Simulation summary

Crystal	Space group	System	Functional	Result
orthorhombic TiZrGeSi$_3$	C222$_1$	neutral zirconium on the silicon site (Zr$_{Si}$) (14-fold site), 36-atom simulation cell, with respect to the elemental phases	r2SCAN	formation enthalpy 0.85 eV
InAl8	I4/mmm	neutral In-on-Al antisite (next to 11 Al and 1 In), 27-atom cell, Al-rich	r2SCAN+SOC	formation enthalpy 0.01 eV
trigonal MgSr$_2$BaSi$_2$O$_8$	P$\bar{3}$m1	indium at the silicon position (In$_{Si}$), 1 in every 6 substituted	r2SCAN	total spin moment per cell 1 Bohr magnetons; max. atomic spin moment m$_s$ 0.520 Bohr magnetons
In4AlP2As3	Cm	-	r2SCAN0	theoretical max. energy gap near E$_F$ 1.867 eV; theoretical HOMO-LUMO energy gap ΔE$_{HL}$ 1.867 eV